MgNiSiO4 olivine: calculated and measured properties

Static dielectric constant
- expt.: 6.61 (olivine, ceramic, microwave frequency, 91.1% dense, Hakki-Coleman resonator)
- calculated, r²SCAN+U and HSE06: 6.99
- calculated, r²SCAN+U, with HSE06's ε∞: 7